DFT results

| compound | symmetry | system | functional | remark | DOS within ~0.2 eV of E_F [states/eV per atom] |
|---|---|---|---|---|---|
| CoS4Ti2 | #12 | (001) surface plane, film thickness 5.1 Å | HISS | - | 0.194 |
| AuCuIn | - | (001) film, about 14 Å thick (on the ordered crystal's own axes), with Sn for the outermost In | HSE06 | doubtful | 0.316 |